crystal & functional & remark & result \\
\hline
gas-phase dissociation InMe2(NH3) → InMe(NH3) + CH3 & PBE0-D3(BJ)//ωB97X-D3(BJ) & not checked against measurements & bond dissociation energy at 0 K 1.27 eV \\
cyclo[C(C(CH2)(CH3))CH(O)CHC(CH2)CHCH]* → cyclo[C(C(CH2)2)CH(O)CHC(CH2)CHCH]* + H* on Ru(0001) & rev-vdW-DF2 & this method missed its lab check & activation energy (Ea) relative to the adsorbed reactant state 0.09 eV \\